Calculated properties

Pd₂CoNiSn₈ (I4/mmm) | mBEEF (remark: doubtful: it includes the strain energy of another functional's geometry) | enthalpy of mixing ΔH_mix from the P4/mmm end members PdNiSn₄ and PdCoSn₄: 3.149 meV atom⁻¹